Simulation summary

## amorphous HfO2 with 6.7 F per nm², ligand transfer F* + Hhfac → hfac* + HF, which hands hfac to a top Hf atom (originally bonded to 5 F and 1 O), 1.19 nm² cell
ωB97M-V//r²SCAN+rVV10 results
remark: not checked against measurements; one patch of a glass that a learned potential made; the surface is metastable, as it has a lower form
energy of the deepest minimum found relative to the separated reactants: -1.61 eV
ΔE<sub>rxn</sub> from the most strongly bound state found to the separated products: 1.07 eV

## the reaction CHCHCH* → C2H2* + CH* on Co(0001)
RPBE//rev-vdW-DF2 results
remark: not checked against measurements
energy of reaction with all species adsorbed separately: -0.24 eV